[DFT-PBEsol] MgSnN2 (P3m1), O substituting for N (next to 1 Mg and 3 Sn), 25% O: unit-cell parameter a = 3.497 angstrom, cell parameter along the c axis = 5.464 angstrom, average bond length at the dopant site (4 nearest neighbors) = 2.162 angstrom, ΔV/V (per-atom volumes) = 3.058 %
[PBE+D3(BJ)] ordered AlSe0.5S0.5 (P-6m2, No. 187), C atom occupying an Al lattice site (C_Al) (next to 1 Al and 3 S), on 1 of 16 sublattice sites: unit-cell parameter a = 3.614 angstrom, cell parameter along the c axis = 15.73 angstrom, average bond length at the dopant site (4 nearest neighbors) = 2.000 angstrom, ΔV/V (per-atom volumes) = -2.955 %